[DFT-r2SCAN] OsSi (Pm-3m), free-standing 2.91 nm thick (110) film, 14 atomic layers, 300 K, current along [1-10] (remark: not checked against measurements): ballistic conductance per unit width at E − EF = -0.2 eV = 17.3 G₀/nm, ballistic conductance per unit width at E − EF = -0.1 eV = 15.9 G₀/nm, ballistic conductance per unit width at E − EF = +0.1 eV = 13.7 G₀/nm, ballistic conductance per unit width at E − EF = +0.2 eV = 13.1 G₀/nm
[PBEsol + non-self-consistent spin-orbit coupling on rescaled r²SCAN geometries] IrSi (iridium monosilicide) (Pnma, orthorhombic), free-standing 0.83 nm thick (101) film, 12 atomic layers, both faces Ir-terminated and cut 0.21 Å above the next Si layer, 300 K, current along [10-1] (remark: not checked against measurements; functionals differ widely on its moments): width-normalised Sharvin conductance GSh/W = 3.83 G₀/nm, ballistic conductance per unit cross-sectional area = 0.358 ×10¹⁵ S/m², conductance per unit cross section relative to bulk in the ballistic limit = 1.36, bulk-normalized conductivity (CRTA, same τ as bulk) = 1.14
[PBEsol + non-self-consistent spin-orbit coupling on rescaled r²SCAN geometries] Al3Hf (I4/mmm, tetragonal), free-standing 0.7 nm thick (112) film, D022 structure, 3 atomic layers, 300 K, current along [11-1] (remark: not checked against measurements): width-normalised Sharvin conductance GSh/W = 3.87 G₀/nm, ballistic conductance per unit cross-sectional area = 0.426 ×10¹⁵ S/m², conductance per unit cross section relative to bulk in the ballistic limit = 0.888, bulk-normalized conductivity (CRTA, same τ as bulk) = 0.441
[DFT-r2SCAN] Ru2Al3 (I4/mmm, tetragonal), free-standing 1.26 nm thick (101) film, 21 atomic layers, both faces Al-terminated and cut 0.58 Å above the next Al layer, 300 K, current along [010] (remark: not checked against measurements): ballistic conductance per unit width at E − EF = -0.2 eV = 10.3 G₀/nm, ballistic conductance per unit width at E − EF = -0.1 eV = 8.65 G₀/nm, ballistic conductance per unit width at E − EF = +0.1 eV = 8.00 G₀/nm, ballistic conductance per unit width at E − EF = +0.2 eV = 6.88 G₀/nm
[RPBE on rescaled r²SCAN geometries] NbAs (niobium monoarsenide) (I4_1md, tetragonal), free-standing 0.69 nm thick (100) film, 4 atomic layers, with 2.4 Cl atoms/nm² adsorbed in an ordered layer on the top face, 300 K, current along [010] (remark: not checked against measurements; a slightly lower magnetic state may exist): width-normalised Sharvin conductance GSh/W = 2.98 G₀/nm, ballistic conductance per unit cross-sectional area = 0.330 ×10¹⁵ S/m², conductance per unit cross section relative to bulk in the ballistic limit = 6.18, bulk-normalized conductivity (CRTA, same τ as bulk) = 2.87
[PBEsol on rescaled r²SCAN geometries] TaC (tantalum(IV) carbide) (Fm-3m, cubic), free-standing 0.39 nm thick (111) film, 3 atomic layers, both faces Ta-terminated, 300 K, current along [1-21] (remark: not checked against measurements): width-normalised Sharvin conductance GSh/W = 5.79 G₀/nm, ballistic conductance per unit cross-sectional area = 1.17 ×10¹⁵ S/m², conductance per unit cross section relative to bulk in the ballistic limit = 1.05, bulk-normalized conductivity (CRTA, same τ as bulk) = 0.420
[DFT-r2SCAN] Pd2Al3 (P-3m1, trigonal), free-standing 1.05 nm thick (11-20) film, 5 atomic layers, 300 K, current along [1-100] (remark: not checked against measurements): ballistic conductance per unit width at E − EF = -0.2 eV = 8.03 G₀/nm, ballistic conductance per unit width at E − EF = -0.1 eV = 7.30 G₀/nm, ballistic conductance per unit width at E − EF = +0.1 eV = 6.23 G₀/nm, ballistic conductance per unit width at E − EF = +0.2 eV = 6.14 G₀/nm
[RPBE on rescaled r²SCAN geometries] VSi2 (vanadium disilicide) (P6_222, hexagonal), free-standing 1.9 nm thick (0001) film, 9 atomic layers, 300 K, current along [11-20] (remark: not checked against measurements): ballistic conductance per unit width at E − EF = -0.2 eV = 8.01 G₀/nm, ballistic conductance per unit width at E − EF = -0.1 eV = 7.08 G₀/nm, ballistic conductance per unit width at E − EF = +0.1 eV = 7.75 G₀/nm, ballistic conductance per unit width at E − EF = +0.2 eV = 7.51 G₀/nm
[RPBE on rescaled r²SCAN geometries] TaSi2 (tantalum disilicide) (P6_222, hexagonal), free-standing 1.75 nm thick (0001) film, 8 atomic layers, 300 K, current along [11-20] (remark: not checked against measurements): ballistic conductance per unit width at E − EF = -0.2 eV = 10.1 G₀/nm, ballistic conductance per unit width at E − EF = -0.1 eV = 11.4 G₀/nm, ballistic conductance per unit width at E − EF = +0.1 eV = 10.7 G₀/nm, ballistic conductance per unit width at E − EF = +0.2 eV = 10.6 G₀/nm
[PBEsol on rescaled r²SCAN geometries] Ru (P63/mmc), free-standing 1.17 nm thick (10-10) film, 10 atomic layers, both faces Ru-terminated and cut 0.78 Å above the next layer, with 8.7 H atoms/nm² adsorbed in an ordered layer on the top face, 300 K, current along [0001] (remark: not checked against measurements; functionals differ widely on its moments): width-normalised Sharvin conductance GSh/W = 14.5 G₀/nm, ballistic conductance per unit cross-sectional area = 0.963 ×10¹⁵ S/m², conductance per unit cross section relative to bulk in the ballistic limit = 0.569, bulk-normalized conductivity (CRTA, same τ as bulk) = 0.314, ratio of majority-spin to total ballistic conductance = 52 %, fraction of the adsorbate-free film's ballistic conductance along the same lattice direction = 0.843
[DFT-r2SCAN] NiSi (nickel monosilicide) (Pnma, orthorhombic), free-standing 1.28 nm thick (100) film, 20 atomic layers, both faces Si-terminated and cut 0.87 Å above the next Ni layer, with 5.4 H atoms/nm² adsorbed in an ordered layer on the top face, 300 K, current along [001] (remark: not checked against measurements): width-normalised Sharvin conductance GSh/W = 4.38 G₀/nm, ballistic conductance per unit cross-sectional area = 0.265 ×10¹⁵ S/m², conductance per unit cross section relative to bulk in the ballistic limit = 0.528, bulk-normalized conductivity (CRTA, same τ as bulk) = 0.331, fraction of the adsorbate-free film's ballistic conductance along the same lattice direction = 0.694
[DFT-r2SCAN] TiAl (titanium monoaluminide) (P4/mmm, tetragonal), free-standing 1.85 nm thick (111) film, indices of the four-atom cell, 8 atomic layers, 300 K, current along [11-2] (remark: not checked against measurements; a lower magnetic state may have been missed; magnetic here, unlike the bulk, perhaps spuriously; functionals differ widely on its moments): width-normalised Sharvin conductance GSh/W = 11.0 G₀/nm, ballistic conductance per unit cross-sectional area = 0.461 ×10¹⁵ S/m², conductance per unit cross section relative to bulk in the ballistic limit = 0.580, bulk-normalized conductivity (CRTA, same τ as bulk) = 0.451, ratio of majority-spin to total ballistic conductance = 53 %
[RPBE on rescaled PBEsol geometries] Co (P63/mmc), free-standing 0.79 nm thick (0001) film, 4 atomic layers, with 9.6 N atoms/nm² adsorbed in an ordered layer on the top face, 300 K, current along [1-100] (remark: not checked against measurements; a lower magnetic state may have been missed): width-normalised Sharvin conductance GSh/W = 10.4 G₀/nm, ballistic conductance per unit cross-sectional area = 0.988 ×10¹⁵ S/m², conductance per unit cross section relative to bulk in the ballistic limit = 0.954, bulk-normalized conductivity (CRTA, same τ as bulk) = 0.609, ratio of majority-spin to total ballistic conductance = 42 %, fraction of the adsorbate-free film's ballistic conductance along the same lattice direction = 0.917
[RPBE on rescaled r²SCAN geometries] TiN (Fm-3m), free-standing 1.06 nm thick (100) film, 5 atomic layers, with 5.6 N atoms/nm² adsorbed in an ordered layer on the top face, 300 K, current along [001] (remark: not checked against measurements): width-normalised Sharvin conductance GSh/W = 13.4 G₀/nm, ballistic conductance per unit cross-sectional area = 0.970 ×10¹⁵ S/m², conductance per unit cross section relative to bulk in the ballistic limit = 0.883, bulk-normalized conductivity (CRTA, same τ as bulk) = 0.722, fraction of the adsorbate-free film's ballistic conductance along the same lattice direction = 0.836
[RPBE on rescaled r²SCAN geometries] HfSi2 (hafnium disilicide) (Cmcm, orthorhombic), free-standing 0.73 nm thick (001) film, 4 atomic layers, 300 K, current along [100] (remark: not checked against measurements): width-normalised Sharvin conductance GSh/W = 3.89 G₀/nm, ballistic conductance per unit cross-sectional area = 0.410 ×10¹⁵ S/m², conductance per unit cross section relative to bulk in the ballistic limit = 1.08, bulk-normalized conductivity (CRTA, same τ as bulk) = 0.785
[DFT-r2SCAN] CoSi (P213), free-standing 1.77 nm thick (111) film, 28 atomic layers, unlike faces with the top one Co-terminated and cut 0.71 Å above the next Si layer, 300 K, current along [10-1] (remark: not checked against measurements; magnetic here, unlike the bulk, perhaps spuriously; functionals differ widely on its moments): ballistic conductance per unit width at E − EF = -0.2 eV = 3.15 G₀/nm, ballistic conductance per unit width at E − EF = -0.1 eV = 1.93 G₀/nm, ballistic conductance per unit width at E − EF = +0.1 eV = 2.21 G₀/nm, ballistic conductance per unit width at E − EF = +0.2 eV = 3.67 G₀/nm
[RPBE on rescaled r²SCAN geometries] TiSi2 (titanium disilicide) (Fddd, orthorhombic), free-standing 1.24 nm thick (010) film, with a the shortest axis and c the longest, 18 atomic layers, both faces Si-terminated and cut 0.72 Å above the next Ti layer, with 4.9 F atoms/nm² adsorbed in an ordered layer on the top face, 300 K, current along [100] (remark: not checked against measurements): width-normalised Sharvin conductance GSh/W = 6.99 G₀/nm, ballistic conductance per unit cross-sectional area = 0.434 ×10¹⁵ S/m², conductance per unit cross section relative to bulk in the ballistic limit = 0.657, bulk-normalized conductivity (CRTA, same τ as bulk) = 0.428, fraction of the adsorbate-free film's ballistic conductance along the same lattice direction = 0.758
[PBEsol on rescaled r²SCAN geometries] Al2Sc (Fd-3m), free-standing 0.69 nm thick (100) film, 7 atomic layers, both faces Al-terminated, 300 K, current along the more conductive in-plane <110> axis (remark: not checked against measurements; the relaxation wasn't fully converged; functionals differ widely on its moments): width-normalised Sharvin conductance GSh/W = 4.04 G₀/nm, ballistic conductance per unit cross-sectional area = 0.454 ×10¹⁵ S/m², conductance per unit cross section relative to bulk in the ballistic limit = 0.833, bulk-normalized conductivity (CRTA, same τ as bulk) = 0.580
[DFT-r2SCAN] Re (rhenium) (P6_3/mmc, hexagonal), free-standing 2.95 nm thick (10-11) film, 28 atomic layers, both faces Re-terminated and cut 0.35 Å above the next layer, 300 K, current along [1-210] (remark: not checked against measurements): width-normalised Sharvin conductance GSh/W = 35.4 G₀/nm, ballistic conductance per unit cross-sectional area = 0.930 ×10¹⁵ S/m², conductance per unit cross section relative to bulk in the ballistic limit = 0.837, bulk-normalized conductivity (CRTA, same τ as bulk) = 0.614
[DFT-r2SCAN] ScAl (Pm-3m, cubic), free-standing 1.19 nm thick (110) film, 5 atomic layers, 300 K, current along [1-10] (remark: not checked against measurements): width-normalised Sharvin conductance GSh/W = 5.58 G₀/nm, ballistic conductance per unit cross-sectional area = 0.362 ×10¹⁵ S/m², conductance per unit cross section relative to bulk in the ballistic limit = 0.937, bulk-normalized conductivity (CRTA, same τ as bulk) = 0.701
[PBEsol on rescaled r²SCAN geometries] Nb3Al (Pm-3n), free-standing 0.64 nm thick (111) film, 9 atomic layers, both faces Al-terminated, 300 K, current along [1-21] (remark: not checked against measurements): width-normalised Sharvin conductance GSh/W = 3.61 G₀/nm, ballistic conductance per unit cross-sectional area = 0.442 ×10¹⁵ S/m², conductance per unit cross section relative to bulk in the ballistic limit = 0.441, bulk-normalized conductivity (CRTA, same τ as bulk) = 0.342
[DFT-r2SCAN] Ti (titanium) (P6_3/mmc, hexagonal), free-standing 0.51 nm thick (10-10) film, 4 atomic layers, both faces Ti-terminated and cut 0.85 Å above the next layer, 300 K, current along [0001] (remark: not checked against measurements; a lower magnetic state may have been missed; magnetic here, unlike the bulk, perhaps spuriously; functionals differ widely on its moments): ballistic conductance per unit width at E − EF = -0.2 eV = 5.76 G₀/nm, ballistic conductance per unit width at E − EF = -0.1 eV = 6.81 G₀/nm, ballistic conductance per unit width at E − EF = +0.1 eV = 5.62 G₀/nm, ballistic conductance per unit width at E − EF = +0.2 eV = 5.49 G₀/nm
[RPBE on rescaled r²SCAN geometries] Ta2N (P-3m1), free-standing 1.96 nm thick (0001) film, 12 atomic layers, both faces Ta-terminated and cut 1.26 Å above the next N layer, 300 K, current along [11-20] (remark: not checked against measurements): ballistic conductance per unit width at E − EF = -0.2 eV = 15.0 G₀/nm, ballistic conductance per unit width at E − EF = -0.1 eV = 14.7 G₀/nm, ballistic conductance per unit width at E − EF = +0.1 eV = 15.1 G₀/nm, ballistic conductance per unit width at E − EF = +0.2 eV = 15.2 G₀/nm
[DFT-r2SCAN] AuAl2 (gold dialuminide) (Fm-3m, cubic), free-standing 0.35 nm thick (111) film, 3 atomic layers, both faces Al-terminated and cut 0.87 Å above the next Au layer, 300 K, current along [1-21] (remark: not checked against measurements): width-normalised Sharvin conductance GSh/W = 4.43 G₀/nm, ballistic conductance per unit cross-sectional area = 0.991 ×10¹⁵ S/m², conductance per unit cross section relative to bulk in the ballistic limit = 1.34, bulk-normalized conductivity (CRTA, same τ as bulk) = 1.35